First-principles data

With a mean-field microkinetic model on RPBE//rev-vdW-DF2 (worse than guessing on published processes), we obtain for thermal ALD of Ru on Ru(0001) from RuCp2, then O3, then H2 (doses: 10 Pa for 2 s then 100 Pa for 10 s then 100 Pa for 10 s, with 5 s purges) (remark: this model missed its lab check; the model has no sink for the precursor's carbon, so any that stays limits growth; etching; that may be false, as this functional puts deposition too far uphill; etching may be this functional's error) a net Ru GPC at 400 °C of -1.1 atoms/nm².